Within DFT (PBEsol), a random distribution of F on the Ir sublattice of Ir (Fm-3m, #225) (12.0 defects per 100 lattice sites) (remark: the lattice partly rebuilt itself on relaxing) is found to have a shortest distance from F to the nearest F of 2.13 Å, a shortest distance from F to the nearest Ir of 1.96 Å and a shortest distance from Ir to the nearest Ir of 2.38 Å.